Calculations on Co$_7$Ti$_4$Ge$_4$ [P$\bar{4}$3m] with DFT-r2SCAN yield a shear modulus of 95 GPa and a Young's modulus of 243 GPa.

With DFT-r2SCAN, we obtain for Mn$_2$EuCa$_5$N$_6$ [Pm] a shear modulus of 50 GPa and a Young's modulus of 126 GPa.

With r2SCAN+rVV10, we obtain for InSb$_2$Se$_3$S$_3$ [P2/m] a shear modulus of 17 GPa and a Young's modulus of 43 GPa.

Calculations on SnHfS$_3$ [Pnma] with DFT-r2SCAN yield a shear modulus of 17 GPa and a Young's modulus of 40 GPa.

With DFT-r2SCAN, we obtain for N-melilite (Y$_2$Si$_3$O$_3$N$_4$) a shear modulus of 102 GPa and a Young's modulus of 255 GPa.

Calculations on K6LiAl3Ge2O12 [P1] with DFT-r2SCAN yield a shear modulus of 32 GPa and a Young's modulus of 81 GPa.

Calculations on Pt3Tl2 [P63/mmc] with DFT-r2SCAN yield a shear modulus of 25 GPa and a Young's modulus of 70 GPa.

With r2SCAN+rVV10, we obtain for vanadyl arsenate [P$\bar{1}$] a shear modulus of 47 GPa and a Young's modulus of 109 GPa.

With r2SCAN+rVV10, we obtain for ThInCa$_2$Te$_4$ [I4/mmm] a shear modulus of 23 GPa and a Young's modulus of 60 GPa.

Calculations on Ni$_3$Ca$_2$O$_8$ [C2/m] with r2SCAN+U yield a shear modulus of 61 GPa and a Young's modulus of 161 GPa.

Calculations on Ti$_3$C [P$\bar{3}$m1] with DFT-PBEsol yield a shear modulus of 58 GPa and a Young's modulus of 153 GPa.

Calculations on WSi [P4/nmm] with DFT-r2SCAN yield a shear modulus of 182 GPa and a Young's modulus of 442 GPa.

With r2SCAN+rVV10, we obtain for Sn$_8$In$_3$Rh$_9$K$_3$ [P$\bar{6}$m2] a shear modulus of 16 GPa and a Young's modulus of 42 GPa.

With r2SCAN+rVV10, we obtain for PaLiO$_3$ [R$\bar{3}$m] a shear modulus of 68 GPa and a Young's modulus of 178 GPa.

Calculations on half-Heusler NbIrGe [F-43m] with DFT-r2SCAN yield a shear modulus of 84 GPa and a Young's modulus of 222 GPa.

Calculations on Au$_2$ThCsSb$_2$ [P6$_3$/mmc] with DFT-r2SCAN yield a shear modulus of 22 GPa and a Young's modulus of 57 GPa.

With r2SCAN+U, we obtain for Ni$_5$Mg$_3$Bi$_{14}$As$_2$O$_{48}$ [P2] a shear modulus of 72 GPa and a Young's modulus of 187 GPa.

With r2SCAN+rVV10, we obtain for Hg$_2$H$_3$F$_3$O$_2$ [P2$_1$] a shear modulus of 13 GPa and a Young's modulus of 35 GPa.

Calculations on AuPt$_{15}$Ni$_{16}$Ge$_7$Si$_{24}$B [P1] with DFT-r2SCAN yield a shear modulus of 75 GPa and a Young's modulus of 197 GPa.

With DFT-r2SCAN, we obtain for PtZrSi [Pnma] a shear modulus of 109 GPa and a Young's modulus of 275 GPa.

With r2SCAN+rVV10, we obtain for Nb$_2$IF$_4$ [Im$\bar{3}$m] a shear modulus of 11 GPa and a Young's modulus of 28 GPa.

Calculations on Sn$_4$Ca$_{12}$NaSbTe$_{18}$ [Cm] with DFT-r2SCAN yield a shear modulus of 23 GPa and a Young's modulus of 58 GPa.

With DFT-r2SCAN, we obtain for LaBa$_3$H$_9$ [P3m1] a shear modulus of 21 GPa and a Young's modulus of 52 GPa.

Calculations on AcPaHf2N4 [R-3m] with DFT-r2SCAN yield a shear modulus of 131 GPa and a Young's modulus of 323 GPa.

Calculations on Na3Ga3SiSe8 [P4/nbm] with r2SCAN+rVV10 yield a shear modulus of 14 GPa and a Young's modulus of 35 GPa.

Calculations on Ta$_2$HfC$_3$ [Immm] with DFT-r2SCAN yield a shear modulus of 225 GPa and a Young's modulus of 542 GPa.

With r2SCAN+rVV10, we obtain for Hg$_3$Ba$_5$O [I4/mcm] a shear modulus of 8 GPa and a Young's modulus of 22 GPa.

Calculations on TlCdZr$_{12}$C$_6$Te$_4$ [P$\bar{6}$] with DFT-r2SCAN yield a shear modulus of 88 GPa and a Young's modulus of 215 GPa.

With DFT-r2SCAN, we obtain for Al$_6$CuNiCo$_2$ [P3m1] a shear modulus of 94 GPa and a Young's modulus of 232 GPa.

With DFT-r2SCAN, we obtain for InNaTe [Pnma] a shear modulus of 10 GPa and a Young's modulus of 25 GPa.

With DFT-r2SCAN, we obtain for AgHgVO4 [C2/c] a shear modulus of 11 GPa and a Young's modulus of 31 GPa.

Calculations on BaNb7O9 [P4/mmm] with DFT-r2SCAN yield a shear modulus of 131 GPa and a Young's modulus of 328 GPa.